DFT results

H-capped silicon (100)-(2×1) surface, one H on each atom of the dimers, reaction Si-H* + HfCpCl3 → Si-HfCl3* + CpH (HfCpCl3 = trichloro(cyclopentadienyl)hafnium), 1.18 nm² of surface per supercell / optB88-vdW//r²SCAN+rVV10 (remark: r2SCAN+rVV10 missed its lab check on barriers; the saddle may be that of another motion) / activation barrier (from the adsorbed state): 1.93 eV / transition-state energy (relative to the separated reactants): 1.30 eV
methylated amorphous SiO2 (a model of SiOCH), with 2.8 Si-CH3 and 1.4 OH per nm², carrying the product of O-H* + RuCp2 → O-Ru(C5H5)* + CpH, reaction Ru(C5H5)* + H2 → RuH* + CpH, 1.45 nm² of surface per supercell / HSE06-D3(BJ)//r²SCAN+rVV10 (remark: not checked against measurements; a lower path may exist; a spin crossing wasn't calculated; its electronic state is in doubt; one patch of a glass that a learned potential made; the slab may have a lower form) / activation barrier (from the adsorbed state): 1.57 eV / transition-state energy (relative to the separated reactants): 1.06 eV
amorphous Si$_3$N$_4$ with 4.3 NH$_2$ and 4.3 NH per 100 Å² of surface, reaction Mo(MeCp)(CO)2(NO) → Mo(MeCp)(CO)(NO)* + CO (Mo(MeCp)(CO)2(NO) = dicarbonyl(methylcyclopentadienyl)(nitrosyl)molybdenum), 1.16 nm² of surface per supercell / HSE06-D3(BJ)//r²SCAN+rVV10 (remark: r2SCAN+rVV10 missed its lab check on barriers; its edge-sharing tetrahedra may be unusually reactive; one patch of a glass that a learned potential made; the slab has a lower form) / activation barrier (from the adsorbed state): 1.28 eV / transition-state energy (relative to the separated reactants): 0.28 eV